Computed values

Within r²SCAN+rVV10, Y5SrSe6 (space group C2/m) is found to have a partial DOS of Sr 4d states at EF per eV and Sr atom of 0.32, a partial DOS of Y 4d states at EF per eV and Y atom of 0.82 and a partial DOS of Se 4p states at EF per eV and Se atom of 0.070.
Within r2SCAN, InPd8Mn2 (space group C2/m) is found to have a C44 of 77.8 GPa, a C55 of 38.3 GPa, a C66 of 75.6 GPa, a C15 of -18.4 GPa, a C25 of -0.9 GPa and a C35 of 16.2 GPa.
Nb3Sb2S6 (space group P63/mcm) was studied in r2SCAN, where its average interband dielectric loss factor ε″ over the 800–2500 nm band equals 6.8.
C10H23NO4 (space group P-1) was studied in r²SCAN+rVV10, where its hull distance equals 107 meV atom⁻¹, its energy of cohesion equals 4.24 eV atom⁻¹ and its mass per unit volume equals 1.29 g/cc.
Within r2SCAN, IrFe6Ge (space group P4/mmm) is found to have an unsigned on-site spin magnetic moment (Fe, w/ SOC) of 2.84 μ_B, an unsigned on-site spin magnetic moment (Ir, w/ SOC) of 0.92 μ_B and a net spin moment with SOC of 17.31 μB per formula unit.
Within r2SCAN, ZnCu3Pt (space group C2/m) is found to have a Pt 5d PDOS per atom integrated over occupied states of 9.3, a centre of gravity of the occupied Pt 5d states with respect to the Fermi energy of -3.43 eV, a Cu 3d PDOS per atom integrated over occupied states of 9.8, a centre of gravity of the occupied Cu 3d states with respect to the Fermi energy of -2.93 eV, a Zn 3d PDOS per atom integrated over occupied states of 10 and a centre of gravity of the occupied Zn 3d states with respect to the Fermi energy of -7.62 eV.
RhPd2Se6 (space group C2/m) was studied in r²SCAN+rVV10, where its ε2^inter(0.5 eV) equals 19, its ε2^inter(0.75 eV) equals 22, its ε2^inter(1 eV) equals 21, its ε2^inter(1.25 eV) equals 25, its ε2^inter(1.5 eV) equals 24 and its ε2^inter(2 eV) equals 21.
Ga8Au4SrSi (space group P4mm) was studied in r2SCAN, where its width of the hyperbolic region equals 0.00 eV and its average interband dielectric loss factor ε″ over the 800–2500 nm band equals 44.
Within r2SCAN, Pd2KS3 (space group R-3m) is found to have a first-neighbor distance r(Pd–S) of 2.34 Å and a first-neighbor distance r(K–S) of 3.27 Å.
Within r2SCAN, GdLiSi2 (space group Pnma) is found to have an average atomic basin volume of lithium from Bader analysis of 3.5 Å3, an average atomic basin volume of gadolinium from Bader analysis of 18.9 Å3 and an average atomic basin volume of silicon from Bader analysis of 26.5 Å3.
InCsSb (space group C2/m) was studied in r²SCAN+rVV10, where its hull distance equals 0.0 meV atom⁻¹, its energy of cohesion equals 2.62 eV atom⁻¹, its mass per unit volume equals 5.47 g/cc and its formation energy E_f calculated with spin–orbit coupling (SOC) equals -0.548 eV atom⁻¹.
Within r2SCAN, SnAuCu4 (space group F-43m) is found to have a modulus of elasticity in shear of 32.9 GPa, a Young's modulus (Y) of 91.1 GPa, a Poisson's ratio of 0.38, a mass per unit volume of 11.1 g/cc, a bulk modulus of 132 GPa and a universal anisotropic index of 0.19.
GdCu (space group Pm-3m) was studied in r2SCAN, where its magnetization M equals 0.00 Bohr magnetons per atom.
Within r²SCAN+U, MnFe2Ti3P6O24 (space group P1) is found to have a Vzz(Mn) of 3.02 ×10²¹ V/m², an EFG asymmetry parameter η at the Mn site of 0.22, a magnitude of the Mn quadrupole coupling constant of 24.1 MHz and a maximum manganese nuclear quadrupole resonance (NQR) frequency of 7.16 MHz.
Within r²SCAN+rVV10, La2BaSe4 (space group Pnma) is found to have an electron effective mass mn* (density of states) of 0.64 m0, a NC (300 K) of 1.3e+19 per cm³, a CB1–CB2 separation of 0.23 eV, a hole effective mass mp* of 1.2 m0, an effective hole mass for density of states calculations of 1.3 m0 and a valence band effective density of states Nv at 300 K of 3.8e+19 per cm³.
Within r2SCAN, Zr5S4 (space group I4/m) is found to have an E_form of -1.45 eV atom⁻¹.
Within r2SCAN, FeTiScSi2 (space group C2/m) is found to have an E_form of -0.64 eV atom⁻¹.
ordered Hf0.5Zr0.5Cu3 (space group Pmm2) was studied in r2SCAN, where its DOS at EF with SOC equals 0.54 per eV per atom and its cohesive energy per atom with spin-orbit coupling (SOC) equals 4.51 eV atom⁻¹.
AlYb2Si2 (space group P4/mbm) was studied in r2SCAN, where its real permittivity ε′ at 633 nm equals 3.6 and its imaginary part of the relative permittivity at 633 nm equals 15.
SrSn2 (space group P-3m1) was studied in r2SCAN, where its E_form equals -0.59 eV atom⁻¹.
Within r2SCAN, LaLiOS (space group P4/nmm) is found to have a S 3p PDOS per atom integrated over occupied states of 5.1 and a barycentre of the filled part of the S 3p band referenced to the valence band edge Ev of -1.19 eV.
Na2GeO6H6 (space group R-3) was studied in r²SCAN+rVV10, where its hull distance equals 0.0 meV atom⁻¹, its energy of cohesion equals 3.95 eV atom⁻¹ and its mass per unit volume equals 2.95 g/cc.
Within r2SCAN, NbBiSrBaO6 (space group P222) is found to have a Ba 5p PDOS per atom integrated over occupied states of 5.9, a barycentre of the filled part of the Ba 5p band referenced to the valence band edge Ev of -11.98 eV, a Bi 6s PDOS per atom integrated over occupied states of 1.7, a barycentre of the filled part of the Bi 6s band referenced to the valence band edge Ev of -8.40 eV, a Bi 6p PDOS per atom integrated over occupied states of 1.3 and a barycentre of the filled part of the Bi 6p band referenced to the valence band edge Ev of -4.59 eV.
Within r²SCAN+rVV10, Tl3Ce3VSe8 (space group R-3m) is found to have a volume per atom of 30.6 Å^3/atom.